We ran DFT (r2SCAN) on CaNi2Si2 [I4/mmm, No. 139] and found that its unscreened free-carrier plasma energy ħω_p is 5.51 eV, its lowest volume plasmon energy Ep is 16.74 eV, its −ε′/ε″ (633 nm) is 0.35, its total solar absorptance of an opaque surface is 38 %, its visible light transmission (VLT) through a 10 nm film is 45 % and its energy width ΔE of the hyperbolic window is 0.00 eV.

We ran DFT (r2SCAN) on Ge2NiZr [P4/nmm, No. 129] and found that its avg. Bader vol. (Zr) is 14.1 Å³, its avg. Bader vol. (Ni) is 12.5 Å³ and its avg. Bader vol. (Ge) is 19.0 Å³.